Computed values

| Compound | Symmetry | Method | Remark | Total magnetic moment per atom [μ_B/atom] |
|---|---|---|---|---|
| NiCo3Fe12 | Pm-3m | SOGGA | - | 2.2 |
| Ni5Au3 | Cmmm | PBEsol | - | 0.3 |
| Co7Mn | Im-3m | r2SCAN | - | 2.1 |
| ZrUCsTe5 | Pmma | PBEsol | doubtful | 0.2 |